First-principles data

Within DFT (LDA), CoGe2I6 (space group C2/m, No. 12) is found to have a net magnetic moment μ of 0.3 Bohr magnetons per atom.

BaMo2O4 (space group I41/amd) (on the lattice of CaMo2O4) was studied in DFT-HSE06, where its net magnetic moment μ equals 0.0 Bohr magnetons per atom.

Within DFT-r2SCAN, zinc-blende NiN (using the MnN cell parameters) is found to have a net magnetic moment μ of 0.0 Bohr magnetons per atom.

Rb2MnI4 (space group I4/mmm, No. 139) was studied in DFT (LDA), where its net magnetic moment μ equals 0.0 Bohr magnetons per atom.

VZr2S6 (space group P-31m) was studied in DFT (LDA), where its net magnetic moment μ equals 0.1 Bohr magnetons per atom.

CuSnF6 (space group P-1, No. 2) (under uniaxial strain of -3% in the [010] direction) was studied in DFT-HSE06, where its net magnetic moment μ equals 0.1 Bohr magnetons per atom.

Within DFT-r2SCAN, MnWV4 (space group I-4m2, No. 119) is found to have a net magnetic moment μ of 0.3 Bohr magnetons per atom.

Within DFT-PBEsol, Co3MgC (space group Pm-3m, No. 221) (using the Co3ZnC cell parameters) is found to have a net magnetic moment μ of 0.2 Bohr magnetons per atom.

antiperovskite Mn3HgN (space group Pm-3m) was studied in DFT-PBEsol (remark: not the ground state), where its net magnetic moment μ equals 1.4 Bohr magnetons per atom.

Within MS1, FePtNi (space group I4mm, No. 107) (ε_biax = +2.4% in the (110) plane) is found to have a net magnetic moment μ of 1.3 Bohr magnetons per atom.

Li3UO4 (space group I4/mmm, No. 139) (+3% uniaxial deformation along [100], cell otherwise fixed) was studied in DFT-HSE06, where its net magnetic moment μ equals 0.1 Bohr magnetons per atom.

Mn2AlB2 MAB phase (ε_biax = +3% in the (001) plane) was studied in PBEsol+SOC, where its net magnetic moment μ equals 0.2 Bohr magnetons per atom.